Simulation summary

PET-OMat-S (machine-learned potential) run on FeCoPdNi (Pmmm) finished: bulk modulus K = 179 GPa
PBE run on MnNi3 (P4/mmm), +0.8% uniaxial strain along [001] (remark: doubtful) finished: density of states within about 0.4 eV of the Fermi energy = 1.383 states/eV per atom
PW91 run on nickel finished: magnetization M = 0.63 μB/atom [experiment: saturation moment per atom = 0.604 μB (fcc)]
PBEsol run on NiSn (Pnma) finished: E_f = -0.25 eV per atom [experiment: NiSn (phase not stated): formation enthalpy = -62.7 kJ/mol (298 K)]